DFT results

Si(110), with one H on each top Si atom, etch step (*Si)SiF3 + H2O(g) → *SiH + SiF3(OH)(g) (H2O breaking the last Si-Si back bond; once the site has reacted with 2 HF), 1.25 nm² cell by r2SCAN+rVV10 (remark: its k-points omit Γ, so the gap may be too wide) → computed Eg of the thin slab before reaction, surface states included 2.06 eV
AlN(10-10), with one F on each top Al and one H on each top N, etch step *AlF + *NH + HF(g) → *AlF-F + *NH-H (HF splitting its H-F bond over AlF and NH), 0.93 nm² cell by HSE06-D3(BJ)//r2SCAN+rVV10 → computed Eg of the thin slab before reaction, surface states included 6.05 eV, pre-reaction highest occupied energy level of the slab with respect to vacuum -9.18 eV, E_LUMO − E_vac of the slab before reaction -3.14 eV, computed transition-state bandgap of the thin slab with surface states 6.05 eV, computed electronic gap of the thin slab model with surface-bound products, counting surface states 6.04 eV
(101) surface of α-cristobalite SiO2 with a single-silanol density of 4.9 nm⁻², etch step (*O)2ZrF2 + HF(g) + H2O(g) → (*O)ZrF3···*OH + H2O(g) (HF adding across the Zr-O back bond, with H2O as the proton's relay; once the site has reacted with 1 HF; Zr in place of the reacting Si atom; the site also has a dative bond to *OH), 1.63 nm² surface cell by HSE06-D3(BJ)//r2SCAN+rVV10 → computed Eg of the thin slab before reaction, surface states included 7.48 eV, pre-reaction highest occupied energy level of the slab with respect to vacuum -9.23 eV, E_LUMO − E_vac of the slab before reaction -1.74 eV, computed transition-state bandgap of the thin slab with surface states 7.60 eV, computed post-step slab gap (thin slab, incl. surface states, free of gaseous products) 7.62 eV, highest occupied energy level of the slab relative to vacuum after the reaction step and removal of any gaseous product -9.40 eV
a-Ta2O5 with 4.7 surface OH sites per nm², etch step *Ta + *OH + HF(g) → *Ta-F + H2O(g) (HF turning OH into H2O), at a site with one Ta that starts bonded to O at 1.88, O at 1.93, O at 1.98, O at 2.01, O at 2.02 and O at 2.14 Å, 1.27 nm² cell by HSE06-D3(BJ)//r2SCAN+rVV10 (remark: one patch of a glass that a learned potential made; the saddle covers only a later part of the step; the surface is metastable, as it has a lower form) → computed transition-state bandgap of the thin slab with surface states 4.78 eV
non-crystalline Si3N4 with surface concentrations [NH2] = 4.3 nm⁻² and [NH] = 4.3 nm⁻², etch step (*N)SiF3 + H2O(g) → *NH + SiF3(OH)(g) (H2O breaking the last Si-N back bond; once the site has reacted with 2 HF; the site also has a dative bond to *NH2), silicon atom with starting bonds of 1.61, 1.61 and 1.63 Å to fluorine and 1.73 and 2.15 Å to nitrogen, losing the 1.73 Å bond, 1.16 nm² simulation cell by HSE06-D3(BJ)//r2SCAN+rVV10 (remark: its edge-sharing tetrahedra may be unusually reactive; one patch of a glass that a learned potential made; one site of one small amorphous model; the surface is metastable, as it has a lower form) → computed post-step slab gap (thin slab, incl. surface states, free of gaseous products) 4.46 eV, highest occupied energy level of the slab relative to vacuum after the reaction step and removal of any gaseous product -5.30 eV, E_LUMO of the reacted slab (E_vac = 0, any gas product removed) -0.84 eV
(2×1) Si0.5Ge0.5(100) with one hydrogen atom chemisorbed on each atom of the surface dimers, etch step (*Si)GeH3 → *SiH + GeH2(g) (GeH2 leaving; once the site has reacted with 2 H2), cleaving the 1.53 and 2.39 Å bonds of the Ge initially bound to H (1.53, 1.53, 1.54 Å) and Si (2.39 Å), 1.22 nm² slab cell by HSE06-D3(BJ)//r2SCAN+rVV10 (remark: its k-points omit Γ, so the gap may be too wide; one random arrangement of the alloy; the saddle covers only part of the step) → computed transition-state bandgap of the thin slab with surface states 2.17 eV
fluorinated β-Ga2O3(010), with 2.9 terminal F and 8.7 bridging F per nm², etch step *GaF3 + HF(g) → *GaF3-F + H (on 1 O) (HF splitting its H-F bond), 1.37 nm² surface cell by HSE06-D3(BJ)//r2SCAN+rVV10 (remark: the surface is metastable, as it has a lower form) → computed Eg of the thin slab before reaction, surface states included 4.51 eV, pre-reaction highest occupied energy level of the slab with respect to vacuum -9.85 eV, E_LUMO − E_vac of the slab before reaction -5.34 eV, computed transition-state bandgap of the thin slab with surface states 4.56 eV, computed electronic gap of the thin slab model with surface-bound products, counting surface states 4.56 eV
H-terminated Ge(110) (one H per surface Ge atom), etch step (*Ge)(*GeH)2GeH + H2O(g) + NH3(g) → (*Ge)(*GeH)2Ge(OH) + H2(g) + NH3(g) (H2O replacing H, with NH3 as the proton's relay), 1.36 nm² surface cell by r2SCAN+rVV10 (remark: its k-points omit Γ, so the gap may be too wide) → computed Eg of the thin slab before reaction, surface states included 2.13 eV, computed transition-state bandgap of the thin slab with surface states 2.01 eV, computed post-step slab gap (thin slab, incl. surface states, free of gaseous products) 2.12 eV